First-principles data

With DFT (PBEsol), we obtain for NbTaC [Cm, monoclinic] a mean density of states in a window of roughly ±0.4 eV centred on EF of 0.428 states/eV per atom.

Calculations on a neutral H interstitial in BaCuB2O5 [C2] (27-atom cell) with DFT (PBE) yield a largest local spin magnetic moment μ_spin of 0.520 μ_B.

With DFT (PBEsol), we obtain for NbTi₂N₃(001) [I4/mmm, tetragonal] (12.8 Å thick film) an electron work function of 3.25 eV.

With DFT (PBEsol), we obtain for a Co-on-In substitution (CoIn) in In₂CuO₄ [I4₁/amd, tetragonal] (on 1 of 8 sublattice sites) a mean density of states in a window of roughly ±0.4 eV centred on EF of 0.544 states/eV per atom, a spin polarization ratio near the Fermi energy of -65.50 %, a net magnetic moment of the simulation cell (spin only) of 4 μ_B and a largest local spin magnetic moment μ_spin of 0.634 μ_B.